Compound	Symmetry	System	Functional	μ_n at 900 K from AMSET [cm2/V·s]	AMSET electron mobility along the second-best axis at 900 K [cm2/V·s]	Fraction of electron scattering due to polar phonons in the pure crystal at 900 K [%]	Inverse electron lifetime due to polar phonons in the impurity-free crystal at 900 K [per ps]	μ_e (n = 10¹⁹ cm⁻³, 900 K, AMSET) [cm2/V·s]	Electrical conductivity σ calculated with AMSET for 10¹⁹ cm⁻³ electron doping at 900 K [S/cm]
Ba₃Mo₂O₉	#167	temperature: 900, bands: hse06, carriers: electrons, doping: 19	AMSET without the carriers' screening of phonons (r2SCAN's bands fitted to HSE06's, without spin-orbit coupling)	0.0	0.0	98	1513.2	0.0	0.00
Ba₄Cu₂O₇	#12	temperature: 900, bands: hse06, carriers: electrons, doping: 19	AMSET without the carriers' screening of phonons (r2SCAN's bands fitted to HSE06's, with spin-orbit coupling)	0.0	0.0	98	1543.7	0.0	1